DFT results

compound, symmetry, theory, volume [Å³/atom]
CuCrNb4B4, P4/m, LDA, 11
Y3GaN4, Imm2, r2SCAN, 16